Simulation summary

Compound	Functional	Remark	Result
rock-salt ThP(100) deposited on α-Al(100)	r2SCAN+rVV10	-	work of separation 1.46 J m-2; closest atomic contact across the interface 2.43 Å; Φ(ThP) − Φ(Al) -1.42 eV
cubic GaAs(110) deposited on tetragonal BAsO$_4$(100)	r2SCAN+rVV10	-	work of separation 0.13 J m-2; closest atomic contact across the interface 2.27 Å; interface dipole 0.09 eV
tetragonal TiAl$_3$(001) deposited on cubic Ir$_3$Ge$_7$(100)	r2SCAN+rVV10	-	work of separation 2.84 J m-2; closest atomic contact across the interface 2.37 Å; Φ(TiAl$_3$) − Φ(Ir$_3$Ge$_7$) -0.19 eV
rhombohedral KYS$_2$(10$\bar{1}$4) deposited on tetragonal MgSiAs$_2$(001)	r2SCAN+rVV10	-	work of separation 0.76 J m-2; closest atomic contact across the interface 2.28 Å; interface dipole -1.47 eV
triclinic HfZrO$_4$(110) [baddeleyite (110)] deposited on rhombohedral LiNbO$_3$(11$\bar{2}$0)	r2SCAN+rVV10	-	work of separation 2.08 J m-2; closest atomic contact across the interface 2.01 Å; interface dipole -0.70 eV
cubic SiGe(110) deposited on orthorhombic Pb$_3$O$_4$(100)	r2SCAN+rVV10	-	work of separation 2.25 J m-2; closest atomic contact across the interface 1.61 Å; interface dipole -0.05 eV
tetragonal SrWO$_4$(101) deposited on scheelite-type HfGeO$_4$(001)	r2SCAN+rVV10	-	work of separation 0.63 J m-2; closest atomic contact across the interface 2.17 Å; interface dipole -1.28 eV
Mg(0001) on C(0001) (graphite structure)	r2SCAN+rVV10	this method failed its lab check	work of separation 0.26 J m-2; work of adhesion W$_{ad}$ (at most 2γ_metal) 0.26 J m-2; angle of contact 128 deg
orthorhombic Pd$_3$Te$_2$(010) deposited on cubic Laves phase YNi$_2$(100)	r2SCAN+rVV10	-	work of separation 2.94 J m-2; closest atomic contact across the interface 2.43 Å; Φ(Pd$_3$Te$_2$) − Φ(YNi$_2$) 1.85 eV
two-layer PbBi$_2$Se$_4$	r2SCAN+rVV10	this method failed a lab check: work of separation	work of separation 0.297 J m-2
monoclinic HfTe$_3$(001) deposited on orthorhombic AlInN$_2$(100) [wurtzite (11-20)]	r2SCAN+rVV10	this method failed a lab check: work of separation	work of separation 0.54 J m-2
α-Al(111) deposited on tetragonal Mo$_5$Si$_3$(110)	r2SCAN+rVV10	-	work of separation 3.46 J m-2; closest atomic contact across the interface 2.58 Å; Φ(Al) − Φ(Mo$_5$Si$_3$) -0.52 eV
orthorhombic YGe$_3$(001) deposited on cubic MgAg(111)	r2SCAN+rVV10	-	work of separation 1.77 J m-2; closest atomic contact across the interface 2.50 Å; Φ(YGe$_3$) − Φ(MgAg) 0.27 eV
orthorhombic perovskite SrRuO$_3$(010) deposited on tetragonal Hg$_2$GeSe$_4$(001)	r2SCAN+rVV10	this method failed a lab check: work of separation	work of separation 1.12 J m-2
interface between Ag(111) and thortveitite-type Y$_2$Si$_2$O$_7$(110)	r2SCAN+rVV10	this method failed a lab check: a work of adhesion's change between two substrates	work of separation 0.70 J m-2; work of adhesion W$_{ad}$ (at most 2γ_metal) 0.70 J m-2; angle of contact 116 deg
Pnma Ni2Si(001) on Pm-3m SrHg(111)	r2SCAN+rVV10	-	work of separation 2.24 J m-2; closest atomic contact across the interface 2.52 Å; Φ(Ni$_2$Si) − Φ(SrHg) 1.71 eV
orthorhombic HfGeTe$_4$(010) deposited on orthorhombic Sb$_2$Se$_3$(100)	r2SCAN+rVV10	-	work of separation 0.17 J m-2; closest atomic contact across the interface 3.19 Å; interface dipole 0.03 eV
cubic InAs(110) deposited on cubic CoCr$_2$O$_4$(110)	r2SCAN+rVV10	-	work of separation 1.26 J m-2; closest atomic contact across the interface 2.14 Å; interface dipole -0.12 eV
tetragonal VNi$_3$(112) deposited on hexagonal Be(0001)	r2SCAN+rVV10	-	work of separation 4.54 J m-2; closest atomic contact across the interface 2.07 Å; Φ(VNi$_3$) − Φ(Be) -0.22 eV
Co(0001) on AlF3(10−10) (rhombohedral trifluoride structure)	r2SCAN+rVV10	this method failed a lab check: a work of adhesion's change between two substrates	work of separation 0.26 J m-2; work of adhesion W$_{ad}$ (at most 2γ_metal) 0.26 J m-2; angle of contact 154 deg
Ag(111) on LaInO3(100) (orthorhombic perovskite structure)	r2SCAN+rVV10	this method failed a lab check: a work of adhesion's change between two substrates	work of separation 1.00 J m-2; work of adhesion W$_{ad}$ (at most 2γ_metal) 1.00 J m-2; angle of contact 101 deg
orthorhombic PtSi(101) deposited on tetragonal Ga$_2$Te$_5$(100)	r2SCAN+rVV10	this method failed a lab check: work of separation	work of separation 1.10 J m-2
antifluorite Ir$_2$P(100) deposited on cubic HoTe(100)	r2SCAN+rVV10	-	work of separation 3.04 J m-2; closest atomic contact across the interface 2.63 Å; Φ(Ir$_2$P) − Φ(HoTe) 1.82 eV
L12 Ni$_3$Si(100) deposited on tetragonal Bi$_2$OS$_2$(001)	r2SCAN+rVV10	this method failed a lab check: work of separation	work of separation 3.21 J m-2